DFT results

Ba3Fe2RhO9 (P-3m1, no. 164) was studied in r2SCAN+U, where its ab-plane hole mass equals 3.0 m₀ and its hole eff. mass (c direction) equals 20 m₀.